Computed values

Mg<sub>3</sub>Sb<sub>2</sub> (I-42d), temperature: 900, bands: hse06, carriers: holes, doping: 19 by AMSET without the carriers' screening of phonons (r2SCAN's bands fitted to HSE06's, with spin-orbit coupling) → hole mobility at 900 K (AMSET) 13 cm²/Vs, μ<sub>h</sub> (AMSET, 900 K, second-best axis) 13 cm²/Vs, ratio of POP to total scattering rate for holes in the pristine crystal at T = 900 K 93 %, intrinsic hole–polar-phonon scattering rate at 900 K 178.9 per ps, hole mobility at p = 10¹⁹ cm⁻³ and 900 K (AMSET) 12 cm²/Vs, AMSET electrical conductivity at 900 K for a hole concentration of 10¹⁹ cm⁻³ 19 S/cm
Y5ScN6 (C2/m) by AMSET without the carriers' screening of phonons (r2SCAN's bands fitted to HSE06's, with spin-orbit coupling) → hole mobility at 900 K (AMSET) 11 cm²/Vs, AMSET power factor S²σ at optimal hole doping at 900 K 20.7 μW/(cm K²), AMSET-predicted Seebeck coefficient α at n<sub>h</sub> = 10¹⁹ cm⁻³ and T = 900 K 448 uV/K, maximum p-type thermoelectric figure of merit at 900 K (assumed κ<sub>L</sub>) 0.82, μ<sub>h</sub> (AMSET, 900 K, second-best axis) 11 cm²/Vs, intrinsic hole–polar-phonon scattering rate at 900 K 270.1 per ps
CuPt-ordered GaAs<sub>0.5</sub>P<sub>0.5</sub> by AMSET without the carriers' screening of phonons (r2SCAN's bands fitted to HSE06's, with spin-orbit coupling) → hole mobility at 900 K (AMSET) 58 cm²/Vs, AMSET power factor S²σ at optimal hole doping at 900 K 50.3 μW/(cm K²), AMSET-predicted Seebeck coefficient α at n<sub>h</sub> = 10¹⁹ cm⁻³ and T = 900 K 425 uV/K, maximum p-type thermoelectric figure of merit at 900 K (assumed κ<sub>L</sub>) 1.47, μ<sub>h</sub> (AMSET, 900 K, second-best axis) 71 cm²/Vs, intrinsic hole–polar-phonon scattering rate at 900 K 54.0 per ps
La<sub>3</sub>Au<sub>3</sub>Bi<sub>3</sub>As (R3c), temperature: 900, bands: hse06, carriers: holes, doping: 19 by AMSET without the carriers' screening of phonons (r2SCAN's bands fitted to HSE06's, with spin-orbit coupling) → hole mobility at 900 K (AMSET) 20 cm²/Vs, μ<sub>h</sub> (AMSET, 900 K, second-best axis) 20 cm²/Vs, ratio of POP to total scattering rate for holes in the pristine crystal at T = 900 K 95 %, intrinsic hole–polar-phonon scattering rate at 900 K 60.7 per ps, hole mobility at p = 10¹⁹ cm⁻³ and 900 K (AMSET) 18 cm²/Vs, AMSET electrical conductivity at 900 K for a hole concentration of 10¹⁹ cm⁻³ 86 S/cm
Sc<sub>3</sub>InTe<sub>6</sub> (R3), temperature: 900, bands: hse06, carriers: holes, doping: 19 by AMSET without the carriers' screening of phonons (r2SCAN's bands fitted to HSE06's, with spin-orbit coupling) → hole mobility at 900 K (AMSET) 23 cm²/Vs, μ<sub>h</sub> (AMSET, 900 K, second-best axis) 19 cm²/Vs, ratio of POP to total scattering rate for holes in the pristine crystal at T = 900 K 97 %, intrinsic hole–polar-phonon scattering rate at 900 K 156.8 per ps, hole mobility at p = 10¹⁹ cm⁻³ and 900 K (AMSET) 22 cm²/Vs, AMSET electrical conductivity at 900 K for a hole concentration of 10¹⁹ cm⁻³ 53 S/cm
Ca6CBi2 (Fm-3m), temperature: 900, bands: hse06, carriers: holes, doping: 19 by AMSET without the carriers' screening of phonons (r2SCAN's bands fitted to HSE06's, with spin-orbit coupling) → hole mobility at 900 K (AMSET) 2 cm²/Vs, μ<sub>h</sub> (AMSET, 900 K, second-best axis) 2 cm²/Vs, ratio of POP to total scattering rate for holes in the pristine crystal at T = 900 K 90 %, intrinsic hole–polar-phonon scattering rate at 900 K 396.4 per ps, hole mobility at p = 10¹⁹ cm⁻³ and 900 K (AMSET) 2 cm²/Vs, AMSET electrical conductivity at 900 K for a hole concentration of 10¹⁹ cm⁻³ 6 S/cm
Si41C39 (P-4), temperature: 900, bands: hse06, carriers: holes, doping: 19 by AMSET without the carriers' screening of phonons (r2SCAN's bands fitted to HSE06's, with spin-orbit coupling) → hole mobility at 900 K (AMSET) 4 cm²/Vs, μ<sub>h</sub> (AMSET, 900 K, second-best axis) 3 cm²/Vs, ratio of POP to total scattering rate for holes in the pristine crystal at T = 900 K 69 %, intrinsic hole–polar-phonon scattering rate at 900 K 108.0 per ps, hole mobility at p = 10¹⁹ cm⁻³ and 900 K (AMSET) 2 cm²/Vs, AMSET electrical conductivity at 900 K for a hole concentration of 10¹⁹ cm⁻³ 4 S/cm
ThRhSb (F-43m), temperature: 900, bands: hse06, carriers: holes, doping: 19 by AMSET without the carriers' screening of phonons (r2SCAN's bands fitted to HSE06's, with spin-orbit coupling) → hole mobility at 900 K (AMSET) 31 cm²/Vs, μ<sub>h</sub> (AMSET, 900 K, second-best axis) 31 cm²/Vs, ratio of POP to total scattering rate for holes in the pristine crystal at T = 900 K 94 %, intrinsic hole–polar-phonon scattering rate at 900 K 89.8 per ps, hole mobility at p = 10¹⁹ cm⁻³ and 900 K (AMSET) 29 cm²/Vs, AMSET electrical conductivity at 900 K for a hole concentration of 10¹⁹ cm⁻³ 46 S/cm